Simulation summary

formula  space group  method  calculated least direct gap [eV]
CoVCl$_{6}$  R3  r2SCAN+U  1.01
Bi$_{2}$O$_{2}$Se  P-3  DFT-HSE06  2.39